Calculations on the C_Si–F_C pair in 4H-SiC (4H polytype, charge +2, spin 1/2, on the hexagonal site of Si and the quasi-cubic site of C, about Cs symmetry, nucleus: Si with 4 C at 1.89 to 1.97 Å, 3.16 Å from the atom with the most spin) with HSE06 (remark: the isotropic part lacks core polarization) yield an isotropic ²⁹Si hyperfine parameter A_iso of -122 MHz and a b(²⁹Si) (A∥ = a + 2b) of -5.35 MHz.

With r²SCAN on HSE06 geometries, we obtain for Ag_Si in diamond cubic Si in Fd-3m (charge +1, spin 1, about Cs symmetry, nucleus: Si with 4 Si at 2.35 to 2.36 Å, 5.84 Å from the atom with the most spin, mean of 4 alike) (remark: the ground state is unsure; the isotropic part lacks core polarization) an isotropic ²⁹Si hyperfine parameter A_iso of -4.27 MHz and a b(²⁹Si) (A∥ = a + 2b) of -1.13 MHz.